Simulation summary

## TbAgAs2 in Pnma, (001) surface, ending in TbAgAs over As
r2SCAN meta-GGA results
E_vac − E_F: 4.2 eV

## orthorhombic ZnSeO3 in Pnma, No. 62, H_i, in the growth that favours it most
r²SCAN with HSE06 band edges results
formation energy with the Fermi level at midgap: 1.78 eV

## triclinic indium chromium fluoride In2Cr3F8 in P-1, No. 2, (001) surface plane, In termination above F
r²SCAN+U+rVV10 results
outward relaxation of surface In atoms relative to the slab center: -0.01 Å

## wolframite-type InVO4 in P2/c, (010) surface, ending in 2 O over In, from the bulk band edges
r2SCAN meta-GGA results
EA: 5.1 eV